Computed values

[transition-state theory on rev-vdW-DF2//r2SCAN+rVV10] H-covered Si(110), reaction Si3H8(g) + H* → SiH3* + Si2H6(g) (exchange with a surface group; the molecule's Si atom gives one of its own H atoms to the leaving group, and takes the surface's) at a surface Si atom, 1.25 nm² cell (remark: not checked against measurements): log10 of the rate constant of crossing the barrier in s⁻¹ (from the adsorbed state, 800 °C) = 4.5, log10 of the rate constant of crossing the barrier in s⁻¹ (from the adsorbed state, 1000 °C) = 5.7
[r²SCAN] wurtzite-type GaN with gadolinium substituted on 8.33% of the cation sites, (0001) film at -3% biaxial strain, one quasi-random Ga44Gd4N48 cell, uniform polarization reversal through the layered hexagonal structure: spontaneous polarization (half the charge switched along c) = 139.7 μC/cm²
[r2SCAN+rVV10] a-Y₂Si₂O₇, reaction Y-O + HF → Y-F + H-O of one molecule with one Y-O bond, at one 2.41 Å bond picked for a low transition state, with the attacked Y bonded to 8 O, and the leaving O to 1 Si and 3 Y at angles of 96°, 101° and 151° to the bond, in the product (remark: a learned potential made the glass; other bonds change too; the molecule falls apart with no barrier; the attacked bond doesn't fully break): distance from the attacked Y to the leaving O = 2.45 Å, distance from the attacked Y to the molecule's F = 2.18 Å, distance from the molecule's F to the transferred H = 2.50 Å, distance from the leaving O to the transferred H = 1.00 Å
[r2SCAN on HSE06 geometries] indium phosphide (InP), missing In atom, charge 0, spin 1/2, about Cs symmetry, nucleus: In with 3 P at 2.59 to 2.60 Å, with the most spin (remark: a lower, rearranged state exists; the state is in doubt; the isotropic part lacks core polarization; in a test radical the isotropic part was over 25% off the all-electron value): isotropic ¹¹⁵In hyperfine coupling a = 3759 MHz, axial ¹¹⁵In hyperfine coupling b (A∥ = a + 2b) = 91.5 MHz
[ωB97M-V//ωB97X-D3(BJ)] the gas-phase dissociative ionization e⁻ + GeH(NH2)2 → Ge(NH2)2 + H⁺ + 2 e⁻ (remark: not checked against measurements): thermochemical threshold energy at 0 K = 14.56 eV
[rev-vdW-DF2] Fe substitutional at the Mo site of freestanding single-layer 2H-MoTe₂: most stable charge with Fermi level in mid gap = 0.00 e
[rev-vdW-DF2] CH₂CHCHCH₂-covered Ru(101̄5), 1.35 nm² cell (remark: at best metastable in rev-vdW-DF2; a forced packing, past saturation): work function (5.2 per nm²) = 3.79 eV, mean Bader charge per adsorbate (5.2 per nm²) = -0.45 e
[r²SCAN] amorphous InGaZnO₄, O atom (bonded to 2 Ga and 1 Zn; 3.65 Å from the defect) at an O vacancy (charge +2; the missing O was bonded to 2 Ga and 1 Zn; nearest metals Zn at 1.9 Å, Ga at 2.1 Å, Ga at 2.7 Å, In at 3.6 Å and Ga at 3.8 Å) (remark: not checked against measurements; a learned potential made the glass; includes a lasting rearrangement of the glass; without the cell's charged background, about 0.2 eV higher per unit of positive charge; with the core hole its sign may differ): initial-state O 1s binding-energy shift (relative to its element's mean in the defect-free film) = 0.23 eV, initial-state O 1s binding-energy shift (relative to the same atom without the defect) = -0.07 eV
[DD-r2SCAN] m-hafnium oxide, Ir interstitial, net spin 1 μB at charge 0 and 0 μB at charge -1, in a metastable form at charge -1 (remark: one charge is never the lowest (negative U); from an extrapolated curve; such barriers missed their lab check, and real ones can be far lower): classical capture barrier from the configuration-coordinate curves (electron capture at charge 0) = 0.08 eV
[r2SCAN+rVV10] YF₃(010), reaction Y* + 3 F* + HCOOH(g) → Y vacancy + YF2(HCOO)(g) + HF(g) at a top Y atom (originally bonded to 8 F), 1.66 nm² cell (remark: this method missed its lab check on which materials etch): overall reaction energy per atom removed = 6.16 eV
[B2GP-PLYP-D3(BJ)//ωB97X-D3(BJ)] gas-phase ion-pair formation e⁻ + BH2Me → BHMe⁺ + H⁻ + e⁻ (remark: not checked against measurements): thermochemical threshold energy at 0 K = 10.79 eV
[RPBE on r2SCAN geometries] orthorhombic Ag₃Sn (Pmmn), shear displacement by [010] across the (201) plane, between atomic planes 1.70 Å apart, axes b < c < a (remark: not checked against measurements): unstable stacking fault energy (relaxed only along the normal) = 563 mJ/m²
[PBE0-D3(BJ)] gaseous [Hf(SiH3)4]2: dipole moment = 4.06 D, HOMO energy = -5.87 eV, theoretical HOMO-LUMO gap = 2.83 eV, zero-point energy = 524.2 kJ/mol, standard entropy at 298 K = 675 J/(mol K), harmonic wavenumber of the strongest infrared band = 839 cm-1
[ωB97M-V/SMD//B3LYP-D4 with no outer waters] water-solvated [Ce(C₆H₅O₇)(H₂O)₆] complex, capped square antiprismatic, doublet, ligand bound by 1 alcohol OH and 2 carboxyl O, protonated at coordinated alcohol O; ligand, in any protonation state: citrate: intrinsic atomic orbital charge on Ce = 1.40 e, intrinsic atomic orbital charge on the citrate ligand = -2.23 e, mean intrinsic atomic orbital charge per water ligand = 0.14 e, intrinsic atomic orbital charge on the most positive H = 0.428 e, spin population on Ce = 1.01
[r2SCAN + T-matrix and Boltzmann transport] 3C-silicon carbide, Zn interstitial, charge +2, no free-carrier scattering, 1e20 defects/cm³ (remark: this method missed its lab check on dopants that give free carriers; the defect's scattering is probably a little low; may not be converged in the phonon mesh): reduction of the lattice thermal conductivity at 300 K = 59 %, added thermal resistivity at 300 K = 2.8 m K/kW
[LDA] vacancy-compensated Gd-doped Pca2₁ ZrO₂, Gd on 6.25% of cation sites and vacancies on 1.56% of O sites, (111) film at +2% biaxial strain, one quasi-random Zr30Gd2O63 cell, uniform polarization reversal through the tetragonal structure (remark: the same calculation in r2SCAN+rVV10 missed its lab check; the tetragonal structure is distorted; real films switch at far lower fields): intrinsic coercive field from the path's steepest slope (forward) = 9.1 MV/cm, intrinsic coercive field from the path's steepest slope (backward) = 7.1 MV/cm